Within MACE-MPA-0+D3(BJ) (machine-learned potential), Ga3InTe3S in P3m1, no. 156 (pressurized to 2 GPa) (remark: without LO-TO splitting) is found to have a highest zone-center phonon of 273 cm⁻¹.
Zn2Mg3Au in Amm2, no. 38 was studied in DFT-HSE06 (remark: without LO-TO splitting), where its highest zone-center phonon equals 294 cm⁻¹.
Within DFT-r2SCAN, AuBO2 in Fmmm (remark: without LO-TO splitting) is found to have a highest zone-center phonon of 1205 cm⁻¹.
PbSnGe3Si3 in Pm, no. 6 (ε_biax = +1.6% in the (001) plane, all other strains zero) was studied in DFT-r2SCAN (remark: without LO-TO splitting), where its highest zone-center phonon equals 349 cm⁻¹.